DFT results

compound; symmetry; case; method; density of states within about 0.4 eV of the Fermi energy [states/eV per atom]; E_strain [meV per atom]; stress along the uniaxial loading direction (positive for tension) [GPa]
Sn₂MoZrS₈; C2/m; +1.2% uniaxial strain along [100]; PBEsol; 0.461; 0.557; 0.794